Calculated properties

With HSE06, we obtain for the La_Hf-W_Hf complex in ordered Hf0.5Zr0.5O2 (Pc, no. 7) (polar orthorhombic phase, Hf and Zr in alternate (001) planes, charge -2, spin 3/2, about C1 symmetry, nucleus: W with 6 O at 2.07 to 2.19 Å, part of the defect and with the most spin) (remark: transition-metal guests' couplings missed their lab check; the orbital term is left out, and may be large; the isotropic part lacks core polarization; in a test radical the isotropic part was over 25% off the all-electron value) an axial ¹⁸³W hyperfine coupling b (A∥ = a + 2b) of -2.45 MHz.
Calculations on the O atom (of those within 4 Å) whose 1s level changes most at interstitial H (charge -1) in amorphous In-Ga oxide (In:Ga = 1:1) with HSE06 ΔSCF on r2SCAN geometries (remark: not checked against measurements; a learned potential made the glass; without the cell's charged background, about 0.2 eV higher per unit of positive charge; some sites include a lasting rearrangement of the glass; most sites probably have a lower form) yield a core-level O 1s binding-energy shift (relative to its element's mean in the defect-free film, mean over 32 sites) of -0.19 eV, a core-level O 1s binding-energy shift (relative to its element's mean in the defect-free film, lowest of 32 sites) of -0.80 eV, a core-level O 1s binding-energy shift (relative to its element's mean in the defect-free film, highest of 32 sites) of 0.59 eV, a core-level O 1s binding-energy shift (relative to its element's mean in the defect-free film, mean over the 3 sites where it's bonded to 3 Ga) of 0.23 eV, a core-level O 1s binding-energy shift (relative to its element's mean in the defect-free film, mean over the 7 sites where it's bonded to 2 In and 1 Ga) of -0.38 eV and a core-level O 1s binding-energy shift (relative to its element's mean in the defect-free film, mean over the 4 sites where it's bonded to 2 In and 2 Ga) of 0.07 eV.